{"compound": "La8RuIrPt2", "space_group": "P2/m", "method": "HSEsol", "density of states within about 0.4 eV of the Fermi level [states/eV per atom]": 0.674}
{"compound": "Fe4CoPtNi2", "space_group": "Pmm2", "system": "Cu substituting for Fe (next to 4 Co, 4 Fe, 2 Ni and 2 Pt), 1 in 16", "method": "DFT-PBEsol", "remark": "doubtful: it relaxed to a cell whose proportions differ from the given one's by over 8%", "density of states within about 0.4 eV of the Fermi level [states/eV per atom]": 0.990, "spin polarisation near the Fermi level [%]": -28.87, "net spin moment of the cell [μB]": 51.53, "largest spin moment on one atom [μB]": 2.712}